Computed values

A surface O atom (bonded to 2 Hf, and to Hf of the adsorbate; 1.4 Å below the adsorbate-free surface's top heavy atom) beside the adsorbed product of the step O-Hf(NEtMe)3* + H2O → O-Hf(NEtMe)2(OH)* + HNEtMe (earlier: Hf(NEtMe)4 binds at O-H and loses NEtMe as HNEtMe) on amorphous HfO2 surface with OH at an areal density of 6.7 nm⁻² (surface coverage 0.84 nm⁻²) was studied in r2SCAN ΔSCF on r2SCAN+rVV10 geometries (remark: its lab check passed, but had no case like this; one small patch, and a learned potential made the glass; the product may have lower forms), where its BE(O 1s) relative to E_vac of the surface prior to adsorption (single-line experimental calibration) equals 534.47 eV, its XPS chemical shift of O 1s from the substrate component equals 0.12 eV, its initial-state O 1s chemical shift referenced to the substrate signal equals -0.02 eV and its O 1s XPS shift due to final-state effects, measured from the substrate's own peak equals 0.14 eV.